| formula | space group | system | functional | surface energy γ [J m⁻²] |
|---|---|---|---|---|
| MgHgCd2S4 (magnesium mercury cadmium sulfide) | I-42m | (001) facet, outermost layer a half-occupied layer of Cd, subsurface 2 S | r²SCAN+rVV10 | 0.75 |
| (101)-oriented tetragonal Heusler Rh2FeSn surface | - | outermost layer a half-occupied layer of Fe, subsurface Rh | DFT (r2SCAN) | 1.88 |